Hf_Si close to the HfO₂–Si(001) interface, 0.4 Å into the amorphous HfO2 from interface 2, the lower (001) face of Si against HfO2, at a site bonded to 2 O + 2 Si, Fermi level at the VBM of Si, against hcp Hf and Si by HSE06 hybrid DFT (remark: one site in one model; includes a wider rearrangement of the stack; not converged with the cell's size; a hybrid's energy for a metal is a doubtful reference; not checked against measurements) -> formation energy (q = +2) -0.74 eV
SiH3SiH2 adsorbed on Si-terminated tetragonal MoSi2(112) precovered with 1.8 C6H6 per nm², 1.65 nm² cell by rev-vdW-DF2 (remark: this method missed its lab check on clean surfaces) -> formation energy relative to SiH₄(g) and H₂(g) -0.77 eV
Al(iPr-amd)(CH3) adsorbed on Al-terminated Ni2Al3(10-11), iPr-amd: N,N'-diisopropylacetamidinate by rev-vdW-DF2 (remark: this method missed its lab check) -> formation energy (reference phases: Al(s), CH₄(g), NH₃(g), H₂(g)) 4.25 eV
O vacancy close to the Si(001)/HfSiO₄ interface, 0.8 Å into the amorphous HfSiO4 from interface 1, the upper (001) face of Si against HfSiO4, at a site bonded to 2 Si, Fermi level at the VBM of Si, against O2 molecules by r2SCAN meta-GGA (remark: one site in one model; a nearby site is lower; a lower state of another sort isn't counted; not checked against measurements) -> formation energy (q = +1) 6.19 eV, formation energy (q = 0) 5.27 eV
SiIOC(CH3)(CHC(CH3)(O)) adsorbed on Ni/Si-terminated NiSi(010) (axes b < a < c) by RPBE//rev-vdW-DF2 (remark: the same calculation in rev-vdW-DF2 missed its lab check) -> E_form relative to CH₄, H₂O, SiH₄, HI and H₂ gases 4.01 eV
N on O's site near the interface of amorphous SiO2 on amorphous InGaZnO4, 0.8 Å into the amorphous InGaZnO4 from interface 1, at a site bonded to 1 Ga + 1 In + 1 Si, Fermi level at the VBM of amorphous InGaZnO4, against N2 molecules and O2 molecules by HSE06 hybrid DFT (remark: one site in one model; includes a wider rearrangement of the stack; not converged with the cell's size; not checked against measurements) -> formation energy (q = +3) -1.65 eV, formation energy (q = +2) 0.86 eV
COOH on EtCp-precovered Ru(101̄5) (1.8 EtCp/nm²), in-plane cell area 1.69 nm² by optB88-vdW//rev-vdW-DF2 (remark: the same calculation in rev-vdW-DF2 missed its lab check on clean surfaces) -> formation energy referenced to gas-phase H₂O, CH₄ and H₂ 0.59 eV
C on Si's site near the interface of SiO2 on 4H-SiC(11-20), 2.0 Å into the amorphous SiO2 from interface 2, at a site bonded to 1 C + 3 O, Fermi level at the VBM of 4H-SiC, against graphite and Si by r2SCAN meta-GGA (remark: one site in one model; includes a wider rearrangement of the stack; its depth differs with its charge; not checked against measurements) -> formation energy (q = +2) 6.70 eV
F on O's site in amorphous Ga-Zn oxide (Ga:Zn = 5:1), at an O site originally bonded to Ga at 1.86 Å, Ga at 1.86 Å, Ga at 1.95 Å, Fermi level at the conduction band minimum, against ½F2 and ½O2 by HSE06 hybrid DFT (remark: a learned potential made the glass; not checked against measurements; one site in one model) -> defect formation energy, q = +1 0.06 eV, defect formation energy, q = -1 -0.47 eV
Ga_Al centre near the interface of Al₂O₃-capped GaN(0001), 1.1 Å into the amorphous Al2O3 from interface 2, the N face, (000-1), of GaN against Al2O3, at a site bonded to 1 N + 4 O, Fermi level at the VBM of GaN, against α-Ga and fcc Al by HISS (remark: one site in one model; a hybrid's energy for a metal is a doubtful reference; not checked against measurements) -> formation energy (q = +1) 2.30 eV, formation energy (q = 0) 2.78 eV
AlH(Me-amd) adsorbed on Al/Cu-terminated η2-CuAl(001) (axes b < c < a), Me-amd: N,N'-dimethylacetamidinate by r2SCAN+rVV10//rev-vdW-DF2 (remark: the same calculation in rev-vdW-DF2 missed its lab check) -> formation energy (reference phases: Al(s), CH₄(g), NH₃(g), H₂(g)) 2.28 eV
OC(O)CCO adsorbed on Ir(100) by optB88-vdW//rev-vdW-DF2 (remark: the same calculation in rev-vdW-DF2 missed its lab check) -> formation energy referenced to gas-phase H₂O, CH₄ and H₂ 4.37 eV
H adatom on Mo(321) already carrying 5.4 Si atoms/nm², in-plane cell area 1.11 nm² by rev-vdW-DF2 (remark: this method missed its lab check on clean surfaces) -> formation energy with H₂(g) as the reference state -0.65 eV, ΔΔE_ads vs. clean surface (positive = weaker binding) 0.11 eV
Hf(MeCp) adsorbed on Si-terminated HfSi(210) (axes b < c < a) by RPBE//rev-vdW-DF2 (remark: the same calculation in rev-vdW-DF2 missed its lab check) -> formation energy relative to Hf(s), CH₄(g) and H₂(g) 6.41 eV
chlorine incorporated in place of oxygen in an amorphous In-Ga-O network (In-to-Ga ratio of 1 to 1), Fermi level at the conduction band edge, reference states ½Cl₂ and ½O₂, oxygen site with original nearest neighbors Ga (1.83 Å) and In (2.09, 2.10 Å) by DD-PBE0 (remark: a learned potential made the glass; not checked against measurements; one site in one model; includes a lasting rearrangement of the glass) -> defect formation energy, q = +1 1.83 eV
interstitial H in amorphous In-Si-Zn oxide (In:Si:Zn = 3:1:2), mean over sites, Fermi level at the conduction band minimum, against ½H2 by HISS (remark: a learned potential made the glass; not checked against measurements) -> defect formation energy, q = +1 -0.36 eV, defect formation energy for q = -1, with only the hydride counted at q = -1 0.52 eV
CH adsorbed on Si-terminated tetragonal WSi2(112) precovered with 4.8 F per nm², 1.24 nm² cell by optB88-vdW//rev-vdW-DF2 (remark: the same calculation in rev-vdW-DF2 missed its lab check on clean surfaces) -> formation energy relative to CH₄(g) and H₂(g) 0.76 eV
OH adsorbed on Rh(111) precovered with 9.9 F per nm², 1.01 nm² cell by rev-vdW-DF2 (remark: this method missed its lab check on clean surfaces) -> formation energy relative to H₂O(g) and H₂(g) 0.17 eV, ΔΔE_ads vs. clean surface (positive = weaker binding) 0.18 eV
interstitial H near the interface of Al2SiO5 on GaN(0001), 1.8 Å into the GaN from interface 1, the Ga face, (0001), of GaN against Al2SiO5, bonded to 1 N at charge +1, bonded to 1 Ga at charge -1, Fermi level at the VBM of GaN, against H2 molecules by r2SCAN meta-GGA (remark: one site in one model; not checked against measurements) -> formation energy (q = +1) -0.63 eV
SiH₃SiHSiH₃/CoSi(100) adsorption system (Co/Si-terminated, 4.3 PF₃/nm² preadsorbed), in-plane cell area 1.17 nm² by optB88-vdW//rev-vdW-DF2 (remark: the same calculation in rev-vdW-DF2 missed its lab check on clean surfaces; an adsorbate has partly split) -> formation energy relative to SiH₄(g) and H₂(g) -0.45 eV, ΔΔE_ads vs. clean surface (positive = weaker binding) 2.62 eV
chlorine incorporated in place of oxygen in an amorphous Ga-Zn-O network (Ga-to-Zn ratio of 2 to 1), O site originally coordinated by two Ga (1.83, 1.84 Å) and one Zn (2.02 Å), Fermi level at the CBM, referenced to ½Cl₂ and ½O₂ by HISS (remark: a learned potential made the glass; not checked against measurements; one site in one model; includes a lasting rearrangement of the glass) -> defect formation energy, q = +1 2.70 eV, defect formation energy, q = -1 2.23 eV
near-interface Ge vacancy in SiO₂/Si₀.₅Ge₀.₅(001) (Si₀.₅Ge₀.₅ pseudomorphic to Si), interface 2, 9.0 Å on the Si₀.₅Ge₀.₅ side, 2 Ge + 2 Si coordination at the site, E_F = E_V of Si₀.₅Ge₀.₅, vs. Ge by HISS (remark: one site in one model; not converged with the cell's size; not checked against measurements) -> formation energy (q = -1) 4.43 eV
CH3CH(CH2)NH2 adsorbed on Al-terminated NiAl(100) by optB88-vdW//rev-vdW-DF2 (remark: the same calculation in rev-vdW-DF2 missed its lab check) -> formation energy referenced to gas-phase CH₄, NH₃ and H₂ 0.23 eV
interstitial F in a non-crystalline In-Ga-Zn mixed oxide (In:Ga:Zn = 10:1:1 by moles of metal), site where it relaxes to a fluoride ion in charge state -1, F coordinated to two In atoms at 2.04 and 2.08 Å, E_F at the CBM, relative to ½F₂ by r2SCAN meta-GGA (remark: a learned potential made the glass; not checked against measurements; one site in one model) -> defect formation energy, q = -1 -3.05 eV
Cl on O's site in amorphous InGaZnO4 (cooled at 270 K/ps), at an O site originally bonded to Ga at 1.84 Å, Zn at 2.05 Å, In at 2.14 Å, Zn at 2.18 Å, Fermi level at the conduction band minimum, against ½Cl2 and ½O2 by HSE06 (relaxed in HSE06) (remark: a learned potential made the glass; not checked against measurements; one site in one model; includes a lasting rearrangement of the glass) -> defect formation energy, q = +1 2.19 eV
interstitial H near the HfO₂/Ge(001) interface, 0.5 Å into the Ge from interface 2, the lower (001) face of Ge against HfO2, bonded to 1 O at charge +1, bonded to 1 O at charge -1, Fermi level at the VBM of Ge, against H2 molecules by HSE06 hybrid DFT (remark: one site in one model; not checked against measurements) -> formation energy (q = 0) 1.80 eV
interstitial indium near the interface between amorphous HfO₂ and the underlying amorphous In₃GaZn₂O₈, 2.3 Å into the amorphous In3GaZn2O8 from interface 1, bonded to 5 O at charge +3, bonded to 1 In + 4 O at charge +1, Fermi level at the VBM of amorphous In3GaZn2O8, against tetragonal In by HSE06 hybrid DFT (remark: one site in one model; includes a wider rearrangement of the stack; a hybrid's energy for a metal is a doubtful reference; not checked against measurements) -> formation energy (q = +3) -5.73 eV, formation energy (q = +1) -1.06 eV
SiCH₃/Si-terminated NbSi₂(101̄2) with an C precoverage of 9.8 nm⁻², in-plane cell area 1.53 nm² by optB88-vdW//rev-vdW-DF2 (remark: the same calculation in rev-vdW-DF2 missed its lab check on clean surfaces; the surface itself rearranges; the layer rearranges into a lower form than its reference; the search may have missed a lower arrangement of the layer; may include a further rebuilding of the surface; the layer is metastable) -> formation energy referenced to gas-phase CH₄, SiH₄ and H₂ 0.79 eV, ΔΔE_ads vs. clean surface (positive = weaker binding) 1.28 eV
O vacancy near an interface of the Hf₀.₅Zr₀.₅O₂/SiO₂/Si(001) stack, 4.6 Å into the amorphous Hf0.5Zr0.5O2 from interface 2, the first interface of SiO2 with Hf0.5Zr0.5O2, at a site bonded to 2 Hf + 1 Zr, Fermi level at the VBM of Si, against O2 molecules by HSE06 hybrid DFT (remark: one site in one model; not converged with the cell's size; not checked against measurements) -> formation energy (q = +1) 4.71 eV
O at an interstitial site in amorphous In-Zn oxide (In:Zn = 1:3 at. ratio), site in which it sits as a peroxide ion with charge 0, one O having Zn neighbours at 1.98, 2.00 Å and the other Zn at 1.99 Å plus In at 2.14 Å, Fermi level at E_CBM, μ_O = ½E_tot(O₂) by DD-PBE0 (remark: a learned potential made the glass; not checked against measurements, and a related check on crystals missed; one site in one model; includes a lasting rearrangement of the glass) -> defect formation energy, q = -2 -0.91 eV
a Ga vacancy near the interface of Al2O3 on As-terminated In0.5Ga0.5As(001), 8.4 Å into the In0.5Ga0.5As from interface 2, the lower As-terminated (001) face of In0.5Ga0.5As against Al2O3, at a site bonded to 4 As, Fermi level at the VBM of In0.5Ga0.5As, against α-Ga by r2SCAN meta-GGA (remark: one site in one model; the defect moves or rebonds away from this site; not checked against measurements) -> formation energy (q = 0) 3.42 eV
O vacancy near the interface of a-Al₂O₃ on In₂O₃(001) in the bixbyite (Ia-3) structure, 4.8 Å into the bixbyite In2O3 from interface 2, at a site bonded to 4 In, Fermi level at the VBM of bixbyite In2O3, against O2 molecules by HSE06 hybrid DFT (remark: one site in one model; not checked against measurements) -> formation energy (q = 0) 3.86 eV